Calculations on a La–F defect pair (La_Zr–F_i) in baddeleyite (ZrO2) (lowest-energy structure taken separately for each charge) with HSE06 (remark: it may have changed its form; not checked against measurements) yield an E_form(ε_biax = -2%) − E_form(ε_biax = 0), (001) plane, q = -2, EF = EV of 594 meV.